Computed values

c-boron nitride, Mg-on-B substitution paired with a vacancy on the N sublattice, charge -1, spin 1/2, about Cs symmetry, nucleus: B with 4 N at 1.56 Å, 2.46 Å from the atom with the most spin / hybrid DFT (HSE06) (remark: in a test radical the isotropic part was over 25% off the all-electron value) / principal ¹¹B hyperfine value (smallest in size): 11.6 MHz / principal ¹¹B hyperfine value (middle in size): 12.4 MHz / principal ¹¹B hyperfine value (largest in size): 15.9 MHz / core-polarization part of the isotropic ¹¹B hyperfine coupling: -0.91 MHz